Crystal & Symmetry & Theory & Result \\
\hline
Cu2Cr3NbS8 & Pmna & DFT-r2SCAN & g(E_F) 0.019 per eV per atom \\
Au₅Ge₂Sb₂ & C2/m, No. 12 & DFT-r2SCAN & n(Au 5d) per atom summed over filled states 9.6; occupied Au 5d band centre relative to E_F -4.71 eV; n(Ge 4s) per atom summed over filled states 1.7; occupied Ge 4s band centre relative to E_F -8.25 eV; n(Ge 4p) per atom summed over filled states 2.7; occupied Ge 4p band centre relative to E_F -3.59 eV \\
C₄H₈Br₂CdO₄Pb₂ & P-1, No. 2 & r2SCAN+rVV10 & average electron effective mass 1.70 m_e \\
RaFe2S4 & I4/m & DFT-r2SCAN & energy above the convex hull 0.0 meV/atom; E_coh per atom 4.39 eV atom⁻¹; crystallographic density D_x 4.67 g cm⁻³; formation energy with SOC -1.158 eV atom⁻¹ \\